Computed values

We ran r²SCAN+D3(BJ) on rhombohedral ordered GaTe0.5S0.5 [R3m, rhombohedral] (under 1 GPa pressure) and found that its lattice parameter a is 3.829 Å, its lattice parameter c is 23.66 Å, its ρ_calc is 4.961 g/cc, its avg. NN distance r_NN is 2.452 Å, its shortest S–neighbor distance in the first coordination shell is 2.406 Å and its first-shell S bond distance (max.) is 2.406 Å.
We ran r2SCAN meta-GGA on MgGaAsO [Pca21] and found that its lattice parameter a is 6.244 Å, its length of lattice vector b is 7.187 Å, its lattice parameter c is 6.005 Å, its ρ_calc is 4.559 g/cc, its avg. NN distance r_NN is 2.102 Å and its mean nearest-neighbor distance d_NN(Ga) is 1.971 Å.
When orthorhombic ordered CdBeS1.5Se0.5 [Amm2, orthorhombic] (under 2.5 GPa pressure) is calculated with r2SCAN meta-GGA, the lattice parameter a is 3.693 Å, the length of lattice vector b is 7.465 Å, the lattice parameter c is 11.28 Å, the ρ_calc is 4.463 g/cc, the avg. NN distance r_NN is 2.242 Å and the shortest S–neighbor distance in the first coordination shell is 2.134 Å.
When Sr2GeI6 [R-3m] is calculated with r²SCAN+D3(BJ), the lattice parameter a is 4.559 Å, the lattice parameter c is 63.33 Å, the ρ_calc is 4.411 g/cc and the avg. NN distance r_NN is 3.194 Å.
We ran r2SCAN meta-GGA on monoclinic Zn4AsPN6 [Cm, monoclinic] (biaxially strained by +1% in the (010) plane) and found that its lattice parameter a is 5.566 Å, its length of lattice vector b is 9.393 Å, its lattice parameter c is 5.096 Å, its ρ_calc is 5.627 g/cc, its avg. NN distance r_NN is 1.801 Å and its shortest P–neighbor distance in the first coordination shell is 1.623 Å.
We ran r2SCAN meta-GGA on tetragonal LiBaAlBi2 [I-4m2, tetragonal] and found that its lattice parameter a is 4.500 Å, its lattice parameter c is 14.75 Å, its ρ_calc is 6.552 g/cc and its avg. NN distance r_NN is 3.021 Å.
We ran HSE06 hybrid DFT on RaBe2P2 [I4/mmm] and found that its lattice parameter a is 3.779 Å, its lattice parameter c is 13.05 Å, its ρ_calc is 5.452 g/cc, its avg. NN distance r_NN is 2.473 Å and its average distance between P and its 4 nearest neighbours is 2.251 Å.
We ran HSE06 hybrid DFT on hexagonal ordered Mg0.75Zn0.25O [P-6m2, hexagonal] and found that its lattice parameter a is 3.482 Å, its lattice parameter c is 8.459 Å, its ρ_calc is 3.783 g/cc and its avg. NN distance r_NN is 2.010 Å.